Calculated properties

wurtzite InN was studied in PBEsol, where its compression modulus equals 135 GPa. In experiments on InN (P63mc), the bulk modulus is 144 GPa (wurtzite, X-ray diffraction).